First-principles data

Task: estimate the LAK on r2SCAN geometries result for a Zn atom (bonded to 5 O; to 4 O without the defect; 2.49 Å from the defect) at interstitial H (charge +1; as a hydroxyl; nearest metals Zn at 2.5 Å, Zn at 2.5 Å, Ga at 2.7 Å, Zn at 2.9 Å and Zn at 3.3 Å) in amorphous Ga-Zn oxide (Ga:Zn = 1:5) (remark: such values missed their lab check; a learned potential made the glass).
Answer: quadrupole coupling C_Q of ⁶⁷Zn -18.1 MHz